Simulation summary

rev-vdW-DF2//r²SCAN+rVV10 run on pristine GaP(110), etch step *PH2 + *PH → *P + PH3(g) (PH3 forming from PH2 and a neighbouring PH; once the site has reacted with 3 HCl), 1.25 nm² cell (remark: not checked against measurements; a better way to the gas may need less; the initial surface may have a lower form) finished: overall barrier (largest rise from any state to a later one, desorption included) = 1.98 eV
GGA-PBEsol run on hydroxylated (101) face of α-cristobalite SiO2 with 4.9 OH nm⁻² present as single silanols, band of the antisymmetric deformation of CH3 bonded to Si (6 modes per cell) at the reacting site before the step O-SiMe3* + AlMe3 → O-AlMe2* + SiMe4 (earlier: SiMe3(NMe2) binds at O-H and loses NMe2 as HNMe2), 1.6 nm² cell (remark: not checked against measurements) finished: infrared intensity (per cell, field normal to the surface) = 11 km/mol
LAK with a full core hole on r²SCAN geometries run on amorphous Ga-Zn-O with Ga:Zn = 5:1, O atom (neighbours Ga at 1.77 Å (which has 4 O), Ga at 1.78 Å (4 O); 2.84 Å from the defect) at an O vacancy (charge +2; the missing O was bonded to 3 Ga; nearest metals Ga at 2.2 Å, Ga at 2.4 Å, Ga at 2.5 Å, Ga at 2.5 Å and Ga at 2.8 Å), 1 eV broadening, energy scale calibrated to ZnO's measured peak (remark: such values missed their lab check; a learned potential made the glass; includes a lasting rearrangement of the glass) finished: onset of the O K-edge absorption (where the cross-section reaches 0.25 Mb) = 531.34 eV, centroid of the O K-edge absorption (over 528 to 548 eV) = 538.32 eV, peak energy of the O K-edge absorption (1st of 5 peaks) = 533.7 eV, peak energy of the O K-edge absorption (2nd of 5 peaks) = 535.3 eV, peak energy of the O K-edge absorption (3rd of 5 peaks) = 540.6 eV, peak energy of the O K-edge absorption (4th of 5 peaks) = 542.7 eV
binary-encounter-Bethe (BEB) theory on G0W0 levels//ωB97X-D3(BJ) run on gaseous MoOCl(OtBu), name: (tert-butoxo)chlorooxomolybdenum (remark: not checked against measurements) finished: total electron-impact ionization cross section at 10 eV = 0.167 Å², total electron-impact ionization cross section at 12 eV = 0.644 Å², total electron-impact ionization cross section at 15 eV = 2.84 Å², total electron-impact ionization cross section at 20 eV = 7.87 Å², total electron-impact ionization cross section at 30 eV = 15.1 Å², total electron-impact ionization cross section at 50 eV = 21.1 Å²
RPBE on r²SCAN geometries run on ruthenium monosilicide (RuSi) [Pm-3m, no. 221], Nb interstitial defect (remark: not checked against measurements; it pushes an atom of Si off its site) finished: solution energy (against bulk Nb) = 6.39 eV
RPBE run on substitutional W at the Al site of the Σ5 (210)[001] symmetric tilt grain boundary in CsCl-type NiAl, one solute atom per 0.73 nm² (remark: not checked against measurements) finished: segregation energy from a substitutional site in bulk NiAl (negative if bound) (most stable site) = -0.75 eV
r²SCAN+rVV10 on rescaled rev-vdW-DF2 geometries run on migration of the O atom deeper into Ru at its (10-11) surface, the most weakly bound atom of an adsorbed layer of 10.6 O atoms/nm² (7 per cell), with the others left on the surface, from its most stable site on the surface to that up to 2.15 Å deep (remark: not checked against measurements) finished: overall barrier (without zero-point energy) = 2.61 eV
LAK on r²SCAN geometries run on amorphous In-Ga-Zn oxide (In:Ga:Zn = 1:4:1), Zn atom (bonded to 4 O; 2.98 Å from the defect) at an O vacancy (charge +2; the missing O was bonded to 3 Ga; nearest metals Ga at 2.3 Å, Ga at 2.3 Å, Ga at 2.9 Å, Zn at 3.0 Å and Ga at 3.0 Å) (remark: such values missed their lab check; a learned potential made the glass; includes a lasting rearrangement of the glass; the sign means little, as η is near 1) finished: quadrupole coupling C_Q of ⁶⁷Zn = 10.4 MHz
DD-r²SCAN + one-dimensional multiphonon theory with HSE06 coupling run on beta-gallium sesquioxide, O monovacancy adjacent to a Li-for-Ga substitution, on the O site with 3 Ga neighbours at a mean 1.91 Å and the Ga site with 6 O neighbours at a mean 2.00 Å, net spin 1 μB at charge -1 and 0 μB at charge -2, in a metastable form at charge -2 (remark: one charge is never the lowest (negative U); one vibration describes it poorly; such values missed their lab check badly, and real capture can be far faster) finished: direct multiphonon capture cross-section at 300 K (electron capture at charge -1) = 9.6e-15 cm²
r²SCAN run on amorphous In-Ga-Zn oxide (In:Ga:Zn = 1:3:2), Ga atom (bonded to 4 O; 3.66 Å from the defect) at an O vacancy (charge +2; the missing O was bonded to 2 Ga and 1 Zn; nearest metals Ga at 1.9 Å, Zn at 2.6 Å, Ga at 2.6 Å, Ga at 3.3 Å and Zn at 3.4 Å) (remark: not checked against measurements; a learned potential made the glass; without the cell's charged background, about 0.2 eV higher per unit of positive charge; with the core hole its sign may differ) finished: initial-state Ga 1s binding-energy shift (relative to its element's mean in the defect-free film) = 0.30 eV, initial-state Ga 1s binding-energy shift (relative to the same atom without the defect) = 0.08 eV
transition-state theory on r²SCAN+rVV10 run on amorphous phase of Al2SiO5, reaction Si-O + H2 → Si-H + H-O of one molecule with one Si-O bond, at one 1.64 Å bond picked as typical, with the attacked Si bonded to 4 O, and the leaving O to 1 Si and 2 Al at angles of 128° and 132° to the bond (remark: not checked against measurements; a learned potential made the glass; other bonds change too; may be several orders of magnitude too high; the search is unsure in glasses with a metal; no tunnelling or back reaction) finished: log10 of the rate constant in s⁻¹ (once the molecule is beside the bond, 25 °C) = -33.5, log10 of the rate per bond in s⁻¹ (in equilibrium with the gas at 1 bar, 25 °C) = -41.9
PBEsol ΔSCF on r²SCAN+rVV10 geometries run on clean GaN(10-10) surface, surface Ga atom (bonded to 3 N, and to C of the adsorbate; 0.1 Å above the adsorbate-free surface's top heavy atom) beside reacted AlMe2(OiPr) (split into C4H10AlO (on Ga and N) and CH3 (on Ga)), coverage 1.01 per nm² (remark: its lab check passed, but had no case like this; other products may be lower) finished: core-level Ga 2p3/2 binding-energy shift (relative to the substrate's own line) = -0.05 eV
r²SCAN run on bulk GaAs (F-43m) in which 3.12% of the gallium sites are occupied by mercury (impurity density 6.9×10²⁰ cm⁻³), periodic array of neutral dopants, at the undoped r2SCAN lattice, site symmetry -43m (remark: not checked against measurements) finished: mean nearest-neighbor distance of Hg = 2.581 Å, displacement of Hg from the lattice site = 0.00 Å, mean nearest-neighbor distance of the replaced atom in the undoped host = 2.454 Å
r²SCAN ΔSCF run on α-aluminum(III) oxide, O monovacancy adjacent to a Hf-for-Al substitution, charge +1, atom: Hf with 5 O at 1.99 to 2.27 Å, part of the defect (remark: such values missed their lab check, which had only other elements; the frozen core may make Hf's shifts 10 to 20% too large) finished: core-level Hf 4f binding-energy shift (relative to Hf on Al's site at charge +1) = -0.25 eV, initial-state part of the Hf 4f shift (relative to Hf on Al's site at charge +1) = 0.19 eV, final-state (screening) part of the Hf 4f shift (relative to Hf on Al's site at charge +1) = -0.44 eV
r²SCAN + Landauer transport run on RuAl (CsCl-type) Σ7(321)[-111] STGB with Co substituted for Al, 3.0 solute atoms per nm² (remark: this method missed its lab check on pure metals' clean boundaries; what a magnetic solute adds depends strongly on the functional; may not be converged) finished: specific resistance of one spin channel alone (spin up) = 2.24 fΩ m², specific resistance of one spin channel alone (spin down) = 2.22 fΩ m²
r²SCAN run on interstitial Si near the interface of SiO2 on Si3N4, 6.6 Å into the amorphous Si3N4 from interface 2, bonded to 4 N at charge +4, bonded to 1 H + 2 N + 1 Si at charge -2 (remark: one site in one model; a metastable level in HSE06; its rebonding leaves an atom further out short of a bond; the defect moves or rebonds away from this site; not converged with the cell's size; the same calculation in HSE06 missed its lab check) finished: transition level above valence band of amorphous Si3N4 (+2/+1) = 1.43 eV, transition level above valence band of amorphous Si3N4 (+1/0) = 1.16 eV